formula & symmetry & theory & result \\
\hline
Cu2F9K3Na & P-3m1 & r²SCAN & Vzz(Na) -0.51 ×10²¹ V/m²; electric field gradient asymmetry η at the sodium nucleus 0.49; modulus of the sodium nuclear quadrupole coupling e²Qq/h 1.29 MHz; max. NQR freq. (Na) 0.671 MHz; Vzz(Cu) -13.6 ×10²¹ V/m²; electric field gradient asymmetry η at the copper nucleus 0.03 \\
O6RuY2 & P2_1/c & r²SCAN & 4d orbital population per Y atom (occupied states) 1.1; VBM-referenced center of mass of the occupied Y 4d partial DOS -3.17 eV; 4d orbital population per Ru atom (occupied states) 5.4; VBM-referenced center of mass of the occupied Ru 4d partial DOS -4.82 eV; 2p orbital population per O atom (occupied states) 4.8; VBM-referenced center of mass of the occupied O 2p partial DOS -2.56 eV \\
CaCrAs2O7 & P21/c & r2SCAN+U & electron mass 2° off the [101] direction 0.52 m_e; electron mass 12° off the [10−1] direction 0.53 m_e; b-axis electron effective mass 0.56 m_e \\
Al6LaY2 & P6/mmm & r²SCAN & ratio of absorption cross-section to particle volume for a small sphere suspended in water at wavelengths of 400 to 700 nm 13 μm²/μm³; ratio of absorption cross-section to particle volume for a small sphere suspended in water at wavelengths of 700 to 1350 nm 5.0 μm²/μm³ \\
B2Ni3Rh2 & C2/m & r²SCAN & Vzz(Rh) 0.77 ×10²¹ V/m²; electric field gradient asymmetry η at the rhodium nucleus 0.65; Vzz(B) 0.45 ×10²¹ V/m²; electric field gradient asymmetry η at the boron nucleus 0.56; modulus of the boron nuclear quadrupole coupling e²Qq/h 0.439 MHz; max. NQR freq. (B) 0.231 MHz \\
(NH4)2Co(SO4)2·6H2O Tutton salt & - & r2SCAN+U+rVV10 & Co atomic magnetic moment μ(Co) 2.65 μB \\
MoSe6Te2W3 & P3m1 & r2SCAN+rVV10 shifted to the HSE06 gap & n(0) 3.65; optical permittivity ε_opt 13.3; index of refraction n for 589 nm light 4.24; long-wavelength birefringence 0.745; birefringence Δn at 589 nm 1.049; direct absorption onset at α = 1 μm⁻¹ 1.47 eV \\
BaMg2O7Ru2 & I4/mmm & r²SCAN & magnetic moment 0.00 μB per atom \\
AsAuTe4 & C2/m & r2SCAN+rVV10 & Bader volume averaged over Au sites 22.7 Å^3; Bader volume averaged over As sites 21.3 Å^3; Bader volume averaged over Te sites 28.8 Å^3 \\
LaCo2Zn9 & I41/amd & r²SCAN & 5d orbital population per La atom (occupied states) 3.1; occupied La 5d band centre relative to EF -2.26 eV; 4f orbital population per La atom (occupied states) 0.2; occupied La 4f band centre relative to EF -1.49 eV; 3d orbital population per Co atom (occupied states) 8.0; occupied Co 3d band centre relative to EF -1.96 eV \\
CaMn2O6Sr & Cmmm & r2SCAN+U & Vzz(Sr) 5.84 ×10²¹ V/m²; electric field gradient asymmetry η at the strontium nucleus 0.41; modulus of the strontium nuclear quadrupole coupling e²Qq/h 43.1 MHz; max. NQR freq. (Sr) 7.08 MHz; Vzz(Ca) 2.82 ×10²¹ V/m²; electric field gradient asymmetry η at the calcium nucleus 0.25 \\
Ag8Se & I4/mmm & r²SCAN & Ag 4d contribution to N(EF) in states per eV per Ag atom 0.036; Se 4p contribution to N(EF) in states per eV per Se atom 0.39 \\
AlSb3V2 & P-4m2 & r²SCAN & mean atomic volume 18.8 Å3/atom \\
C12H12CdCl2N2O2 & P-1 & r2SCAN+rVV10 shifted to the HSE06 gap & direct absorption onset at α = 1 μm⁻¹ 3.89 eV; calculated absorption onset relative to the band gap 0.25 eV; direct absorption onset at α = 10 μm⁻¹ 3.91 eV; direct-transition absorption coefficient α(589 nm) 0.00 per μm; ideal PCE at 0.5 μm absorber thickness (direct transitions only) 0.1 % \\
Eu2LiO6Ru & P2_1/c & r²SCAN & mean Bader effective charge QB of Li 0.90 e; mean Bader effective charge QB of Eu 2.08 e; mean Bader effective charge QB of Ru 2.08 e; mean Bader effective charge QB of O -1.19 e \\
HfZr5Ru4 & P4/mmm & r²SCAN & density of states at the Fermi energy 0.44 per eV per atom \\